DFT results

With r2SCAN+rVV10, we obtain for a neutral P atom on Si's site in H-covered Si(001)-2×1, strained by −1.5% in its plane (2.29 nm² cell) (remark: this method missed its lab check) a segregation energy from the ninth atomic layer to the sixth atomic layer (negative if favourable) of 0.01 eV and a segregation energy from the ninth atomic layer to the top atomic layer, with that site's H gone to the gas as ½ H2 (negative if favourable) of -0.63 eV. Calculations on a neutral As atom on Ge's site in clean Ge(001)-(2×1) surface (1.28 nm² slab cell) with rev-vdW-DF2//r2SCAN+rVV10 (remark: r2SCAN+rVV10 missed its lab check) yield a segregation energy from the ninth atomic layer to the sixth atomic layer (negative if favourable) of -0.13 eV.